iron on the gallium site near the interface of a-HfO$_{2}$ on a-InGaZnO$_{4}$, 2.9 Å deep in a-InGaZnO$_{4}$, measured from interface 1 by r2SCAN (remark: one site in one model; shallow levels aren't counted) → stable charge state at the VBM of amorphous InGaZnO$_{4}$ 1 e, q(E$_{F}$ = E$_{CBM}$), a-InGaZnO$_{4}$ 0.00 e
defect complex of W_Ga and H near the interface of amorphous SiO$_{2}$ on amorphous InGaZnO$_{4}$, 0.3 Å deep in a-InGaZnO$_{4}$, measured from interface 1 by HISS (remark: one site in one model; shallow levels aren't counted; the passivant doesn't stay bonded at the defect; its depth differs with its charge) → stable charge state at the VBM of amorphous InGaZnO$_{4}$ 4 e, q(E$_{F}$ = E$_{CBM}$), a-InGaZnO$_{4}$ 2 e
nitrogen on the oxygen site near the interface of a-Al$_{2}$O$_{3}$ on a-InGaZnO$_{4}$, mixed Al/In coordination (2 Al, 2 In), 0.4 Å inside a-Al$_{2}$O$_{3}$ from interface 2 by TASK (remark: one site in one model; shallow levels aren't counted; includes a wider rearrangement of the stack; a more oxidized form may be more stable) → stable charge state at the VBM of amorphous InGaZnO$_{4}$ 5 e, q(E$_{F}$ = E$_{CBM}$), a-InGaZnO$_{4}$ -1 e